DFT results

Calculations on Mg2NiF6 [P4_2/mnm] with r2SCAN+U yield a mean on site force constant (Mg) of 197 N/m, a mean on site force constant (Ni) of 241 N/m and a mean on site force constant (F) of 130 N/m.
Calculations on Lu2O2(O2) [C2/m] (at 300 K) with r2SCAN meta-GGA yield a cubic forces at classical thermal displacements percent of harmonic of 17, a four phonon percent of heat carrying phonons scattering of 3 and a tunnelling percent of conductivity of 1.